According to WC, Hf2Al (space group I4/mcm) (on the lattice of Hf2Ni) has a mean density of states in a window of roughly ±0.2 eV centred on EF of 0.876 states/eV per atom.

According to PBEsol, cubic zinc sulfide (+2.4% biaxial strain in the (001) plane) has a density of 4.154 g/cc, an average nearest-neighbor distance of 2.332 angstrom, a distance from zinc to the closest atom in its first coordination shell of 2.332 angstrom and a first-shell Zn bond distance (max.) of 2.332 angstrom. As measured, unstrained ZnS (sphalerite, F-43m) has a density of 4.09 g/cm³.